Simulation summary

| formula | case | functional | remark | result |
|---|---|---|---|---|
| Mn substituting for Si at the coincidence interface of tetragonal WSi2(110) with Ti-terminated TiN(111) | one solute atom per 0.71 nm², matched at 4:9 surface cells, rotated by 0.2°, TiN strained by 1.2% and 0.4% | r2SCAN | this method missed its lab check; an idealized interface, with no sites tried inside the TiN; the conductor would break within itself first | effect of solute on work of separation, per solute atom, Rice-Wang (positive = cohesion-enhancing, negative = embrittling), WSi<sub>2</sub>-side fracture surface carrying the solute -1.08 eV; solute-induced change in the work of separation per unit area, with the solute left on the WSi<sub>2</sub> fracture surface -0.24 J/m^2 |
| Mn at the CSL interface of Mo(110) with two graphene layers | 1 solute per 1.12 nm², 16:22 surface-cell coincidence, twist 6.2°, graphene strain -0.1% and -2.6% | RPBE+D4 | the same calculation in r2SCAN missed its lab check; an idealized interface, with no sites tried inside the graphene; its dispersion energy is unsure; its electronic state is unsure | Rice-Wang change in work of separation per solute atom, solute on the Mo fracture surface (negative if embrittling) -0.14 eV |
| P on a Si site at the Si-terminated CoSi<sub>2</sub>(111)/N-terminated wurtzite AlN(000-1) coincidence interface | solute coverage 1 atom per 1.10 nm², 9:13 coincidence cell, 13.9° rotation, AlN strained 0.7% and 0.7% | RPBE | the same calculation in r2SCAN missed its lab check; an idealized interface, with no sites tried inside the AlN; the conductor would break within itself first | effect of solute on work of separation, per solute atom, Rice-Wang (positive = cohesion-enhancing, negative = embrittling), CoSi<sub>2</sub>-side fracture surface carrying the solute -0.73 eV |
| C replacing Si at the bcc Ta(110)/C54 TiSi<sub>2</sub>(001) coincidence interface | interfacial solute concentration 1 atom per 1.18 nm², surface meshes matched 6:15, azimuthal rotation 10.7°, epitaxial strains in Ta of 1.6% and 0.2%, Miller indices for a < b < c | PBEsol | the same calculation in r2SCAN missed its lab check; an idealized interface, with no sites tried inside the Ta; a lower, rearranged form isn't counted; the conductor would break within itself first | Rice-Wang change in work of separation per solute atom, solute on the Ta fracture surface (negative if embrittling) -0.85 eV |
| Br at the coincidence interface of Cu(111) with bcc Ta(110) | one solute atom per 0.78 nm², matched at 14:10 surface cells, rotated by 10.2°, Ta strained by 3.1% and -2.7% | RPBE | the same calculation in r2SCAN missed its lab check; an idealized interface, with no sites tried inside the Ta; the conductor would break within itself first | Rice-Wang change in work of separation per solute atom, solute on the Ta fracture surface (negative if embrittling) -4.12 eV |
| Mo-doped Σ9 (221)[1-10] symmetric tilt grain boundary of fcc Ir | Γ = 1/0.89 atoms/nm² | r2SCAN | only its sign was checked against measurements | Rice-Wang change in work of separation per solute atom, solute at its most stable site on either fracture surface (negative if embrittling) -0.21 eV; segregation-induced change in ideal work of fracture per unit area, solute at its most stable site on either fracture surface -0.04 J/m^2 |
| Pd at the (10-11)[1-210] symmetric tilt grain boundary in hcp Ru | one solute atom per 0.66 nm² | r2SCAN | only its sign was checked against measurements | Rice-Wang change in work of separation per solute atom, solute at its most stable site on either fracture surface (negative if embrittling) -0.99 eV; segregation-induced change in ideal work of fracture per unit area, solute at its most stable site on either fracture surface -0.24 J/m^2 |
| zirconium at the Σ13 (431)[-111] symmetric tilt boundary of face-centered cubic Cu | Γ = 1/0.98 atoms/nm² | PBEsol | only its sign in r2SCAN was checked against measurements | Rice-Wang change in work of separation per solute atom, solute at its most stable site on either fracture surface (negative if embrittling) 0.89 eV |
| Mn_Sc substitutional defect at the Al<sub>3</sub>Sc(111)/Ru(0001) coincidence-lattice interface | 1 solute per 0.87 nm², 3:13 surface unit cell match, twist angle 16.1°, Ru strain 2.7% and 2.7% | PBEsol | the same calculation in r2SCAN missed its lab check; an idealized interface, with no sites tried inside the Ru; the conductor would break within itself first | effect of solute on work of separation, per solute atom, Rice-Wang (positive = cohesion-enhancing, negative = embrittling), Al<sub>3</sub>Sc-side fracture surface carrying the solute 0.15 eV |
| Cu at the coincidence interface of Ir(111) with N-terminated WC-type TaN(0001) | one solute atom per 1.02 nm², matched at 16:13 surface cells, rotated by 13.9°, TaN strained by 2.7% and 2.7% | r2SCAN | this method missed its lab check; an idealized interface, with no sites tried inside the TaN; the fracture surfaces are metastable | effect of solute on work of separation, per solute atom, Rice-Wang (positive = cohesion-enhancing, negative = embrittling), TaN-side fracture surface carrying the solute 1.00 eV; solute-induced change in the work of separation per unit area, with the solute left on the TaN fracture surface 0.16 J/m^2 |
| Bi-doped Σ3 (112)[1-10] symmetric tilt grain boundary in bcc Mo | Γ = 1/0.73 atoms/nm² | PBEsol | only its sign in r2SCAN was checked against measurements | free-surface minus interface segregation energy per solute atom (Rice-Wang, negative = embrittling), with the solute at its as-cleaved surface site -3.86 eV |
| Mg substituting for Al at the Σ5 (310)[001] symmetric tilt grain boundary in RhAl with the CsCl structure | Γ = 1/0.84 atoms/nm² | PBEsol | not checked against measurements | free-surface minus interface segregation energy per solute atom (Rice-Wang, negative = embrittling), with the solute at its as-cleaved surface site 0.04 eV |
| Ti at the Ir/β-Si<sub>3</sub>N<sub>4</sub> coincidence phase boundary, (111) plane of Ir against (0001) plane of β-Si<sub>3</sub>N<sub>4</sub> | solute coverage 1 atom per 1.60 nm², 25:3 coincidence cell, 30° rotation, Si<sub>3</sub>N<sub>4</sub> strained 3.2% and 3.2% | r2SCAN | this method missed its lab check; an idealized interface, with no sites tried inside the Si3N4; the fracture surfaces are metastable; includes a transfer of charge that parted faces wouldn't have | effect of solute on work of separation, per solute atom, Rice-Wang (positive = cohesion-enhancing, negative = embrittling), Si<sub>3</sub>N<sub>4</sub>-side fracture surface carrying the solute 2.40 eV; solute-induced change in the work of separation per unit area, with the solute left on the Si<sub>3</sub>N<sub>4</sub> fracture surface 0.24 J/m^2 |
| W-decorated coherent Rh(111)/Ru(0001) interface | 1 solute per 0.75 nm², 1:1 surface unit cell match, twist angle 0°, Ru strain -0.6% and -0.6% | RPBE | the same calculation in r2SCAN missed its lab check; an idealized interface, with no sites tried inside the Ru; the conductor would break within itself first | Rice-Wang change in work of separation per solute atom, solute on the Ru fracture surface (negative if embrittling) 2.45 eV |
| Cu_Al substitutional defect at the RuAl(110)/Ti(0001) coincidence-lattice interface | 1 solute per 1.26 nm², 10:18 surface unit cell match, twist angle 5.3°, Ti strain -2.2% and -4.2% | r2SCAN | this method missed its lab check; an idealized interface, with no sites tried inside the Ti; a lower structure may exist; a lower, rearranged form isn't counted; the conductor would break within itself first | effect of solute on work of separation, per solute atom, Rice-Wang (positive = cohesion-enhancing, negative = embrittling), RuAl-side fracture surface carrying the solute 0.31 eV; solute-induced change in the work of separation per unit area, with the solute left on the RuAl fracture surface 0.04 J/m^2 |
| Ge at the coincidence interface of Mo(110) with TiN(001) | one solute atom per 0.84 nm², matched at 12:10 surface cells, rotated by 26.2°, TiN strained by -1.9% and -4.1% | r2SCAN | this method missed its lab check; an idealized interface, with no sites tried inside the TiN; the fracture surfaces are metastable | effect of solute on work of separation, per solute atom, Rice-Wang (positive = cohesion-enhancing, negative = embrittling), TiN-side fracture surface carrying the solute 1.84 eV; solute-induced change in the work of separation per unit area, with the solute left on the TiN fracture surface 0.35 J/m^2 |
| Ti substituting for Si at the coincidence interface of Si-terminated CoSi2(111) with Ti(0001) | one solute atom per 0.86 nm², matched at 7:12 surface cells, rotated by 10.9°, Ti strained by -2.2% and -2.2% | RPBE | the same calculation in r2SCAN missed its lab check; an idealized interface, with no sites tried inside the Ti; the partner has distorted; the fracture surfaces are metastable; the interface was relaxed in a higher electronic state; the conductor would break within itself first | effect of solute on work of separation, per solute atom, Rice-Wang (positive = cohesion-enhancing, negative = embrittling), CoSi<sub>2</sub>-side fracture surface carrying the solute 0.08 eV |
| substitutional Al at a Si site of the coincidence interface joining Si-terminated NiSi<sub>2</sub>(111) to N-terminated TiN(111) | solute coverage 1 atom per 0.88 nm², 7:12 coincidence cell, 10.9° rotation, TiN strained -2.8% and -2.8% | r2SCAN | this method missed its lab check; an idealized interface, with no sites tried inside the TiN; may not be fully relaxed; the conductor would break within itself first; the fracture surfaces are metastable | effect of solute on work of separation, per solute atom, Rice-Wang (positive = cohesion-enhancing, negative = embrittling), TiN-side fracture surface carrying the solute -0.06 eV; solute-induced change in the work of separation per unit area, with the solute left on the TiN fracture surface -0.01 J/m^2 |
| O at the bcc W Σ5 (310)[001] symmetric tilt GB | Γ = 1/0.79 atoms/nm² | r2SCAN | only its sign was checked against measurements | free-surface minus interface segregation energy per solute atom (Rice-Wang, negative = embrittling), with the solute at its as-cleaved surface site -2.74 eV; change in ideal work of separation per area, solute remaining where cleavage leaves it -0.55 J/m^2 |
| Mo substituting for Ni at the coincidence interface of NiAl(110) with bcc Ta(110) | 1 solute per 0.70 nm², 2:3 surface unit cell match, twist angle 0°, Ta strain 0.1% and 0.1% | RPBE | the same calculation in r2SCAN missed its lab check; an idealized interface, with no sites tried inside the Ta; the conductor would break within itself first | effect of solute on work of separation, per solute atom, Rice-Wang (positive = cohesion-enhancing, negative = embrittling), NiAl-side fracture surface carrying the solute 0.60 eV |
| substitutional Al on the Co site at the coincidence-site interface of Si-terminated CoSi<sub>2</sub>(111) and Si-terminated 3C-SiC(111) | solute coverage 1 atom per 1.10 nm², 9:13 coincidence cell, 13.9° rotation, SiC strained 1.5% and 1.5% | RPBE | the same calculation in r2SCAN missed its lab check; an idealized interface, with no sites tried inside the SiC; includes a transfer of charge that parted faces wouldn't have | effect of solute on work of separation, per solute atom, Rice-Wang (positive = cohesion-enhancing, negative = embrittling), SiC-side fracture surface carrying the solute -1.27 eV |
| Cu segregant at the N-terminated Rh(111)/WC-type TaN(0001) coincidence interface | solute coverage 1 atom per 1.00 nm², 16:13 coincidence cell, 13.9° rotation, TaN strained 1.5% and 1.5% | r2SCAN | this method missed its lab check; an idealized interface, with no sites tried inside the TaN; the host has moments that may be an artifact; the fracture surfaces are metastable | effect of solute on work of separation, per solute atom, Rice-Wang (positive = cohesion-enhancing, negative = embrittling), TaN-side fracture surface carrying the solute 0.76 eV; solute-induced change in the work of separation per unit area, with the solute left on the TaN fracture surface 0.12 J/m^2 |
| Cu at the coincidence interface of Mo(110) with Si-terminated 3C-SiC(111) | one solute atom per 0.84 nm², matched at 6:5 surface cells, rotated by 19.5°, SiC strained by 2.3% and 0.2% | r2SCAN | this method missed its lab check; an idealized interface, with no sites tried inside the SiC; includes a transfer of charge that parted faces wouldn't have | effect of solute on work of separation, per solute atom, Rice-Wang (positive = cohesion-enhancing, negative = embrittling), SiC-side fracture surface carrying the solute -0.19 eV; solute-induced change in the work of separation per unit area, with the solute left on the SiC fracture surface -0.04 J/m^2 |
| S at the Ru(0001)/N-terminated WC-type TaN(0001) coincidence interface | solute coverage 1 atom per 1.01 nm², 16:13 coincidence cell, 13.9° rotation, TaN strained 2.2% and 2.2% | r2SCAN | this method missed its lab check; an idealized interface, with no sites tried inside the TaN; the fracture surfaces are metastable | effect of solute on work of separation, per solute atom, Rice-Wang (positive = cohesion-enhancing, negative = embrittling), TaN-side fracture surface carrying the solute -1.45 eV; solute-induced change in the work of separation per unit area, with the solute left on the TaN fracture surface -0.23 J/m^2 |